Simulation summary

Calculations on a Pd substitutional on Hf in monoclinic hafnium dioxide (N↑ − N↓ equivalent to 1 μB at q = -3 and 0 μB at q = -4) with DFT-r2SCAN (remark: it has rearranged away from the named sites; a lower electronic state was found; the host also self-traps holes; such energies were too low in their lab check) yield a classical (Franck-Condon) emission energy for radiative hole capture at charge -4 of 2.08 eV.
Calculations on a Pd substitutional on Si in beta-trisilicon tetranitride (N↑ − N↓ equivalent to 3 μB at q = -1 and 2 μB at q = -2) with DD-r2SCAN (remark: the spin is unsure; such values missed their lab check) yield a vertical PL energy, conduction band electron captured by the defect at q = -1 of 3.07 eV, a vertical photoionisation energy for electron release from charge state -2 of 4.53 eV, a classical (Franck-Condon) emission energy for radiative hole capture at charge -2 of 2.42 eV and a vertical hole photoionization energy of the defect in charge state -1 of 3.88 eV.
With DD-r2SCAN, we obtain for a vacancy of Ga next to a vacancy of N in wurtzite GaN (P63mc) (net spin 1 μB at charge +1 and 0 μB at charge 0) (remark: such values missed their lab check) a vertical PL energy, conduction band electron captured by the defect at q = +1 of 1.48 eV, a vertical photoionisation energy for electron release from charge state 0 of 2.77 eV, a classical (Franck-Condon) emission energy for radiative hole capture at charge 0 of 0.92 eV and a vertical hole photoionization energy of the defect in charge state +1 of 2.21 eV.
With HISS, we obtain for an Al substitutional on Si in 4H-carborundum (P6<sub>3</sub>mc) (hexagonal Si site, spin moment 1 μB in charge state 0 and 0 μB in charge state -1) (remark: such values missed their lab check) a vertical PL energy, conduction band electron captured by the defect at q = 0 of 2.88 eV, a vertical photoionisation energy for electron release from charge state -1 of 3.65 eV and a vertical hole photoionization energy of the defect in charge state 0 of 0.80 eV.
Calculations on Cd in an interstitial position in c-elemental silicon (N↑ − N↓ equivalent to 0 μB at q = +2 and 1 μB at q = +1) with DFT-r2SCAN (remark: one charge is never the lowest (negative U); such energies were too low in their lab check) yield a vertical PL energy, conduction band electron captured by the defect at q = +2 of 0.48 eV, a vertical photoionisation energy for electron release from charge state +1 of 0.50 eV, a classical (Franck-Condon) emission energy for radiative hole capture at charge +1 of 0.27 eV and a vertical hole photoionization energy of the defect in charge state +2 of 0.29 eV.
With HISS, we obtain for Cr on Ga's site in β-Ga2O3 (C2/m) (on the Ga site with 6 O neighbours at a mean 2.00 Å, net spin 1 μB at charge +2 and 2 μB at charge +1, in a metastable form at charge +2) (remark: may be a broken-symmetry spin state; such values missed their lab check) a vertical PL energy, conduction band electron captured by the defect at q = +2 of 3.30 eV.
Calculations on an Os substitutional on Al in sapphire (aluminium oxide) (N↑ − N↓ equivalent to 2 μB at q = +1 and 1 μB at q = 0) with DFT-HSE06 (remark: such energies were too low in their lab check) yield a vertical PL energy, conduction band electron captured by the defect at q = +1 of 3.55 eV, a vertical photoionisation energy for electron release from charge state 0 of 5.64 eV, a classical (Franck-Condon) emission energy for radiative hole capture at charge 0 of 2.48 eV and a vertical hole photoionization energy of the defect in charge state +1 of 4.57 eV.
With DFT-r2SCAN, we obtain for a Se substitutional on O in α-quartz silicon(IV) oxide (N↑ − N↓ equivalent to 1 μB at q = +1 and 0 μB at q = 0) (remark: such energies were too low in their lab check) a vertical PL energy, conduction band electron captured by the defect at q = +1 of 4.32 eV, a vertical photoionisation energy for electron release from charge state 0 of 6.22 eV, a classical (Franck-Condon) emission energy for radiative hole capture at charge 0 of 0.39 eV and a vertical hole photoionization energy of the defect in charge state +1 of 2.29 eV.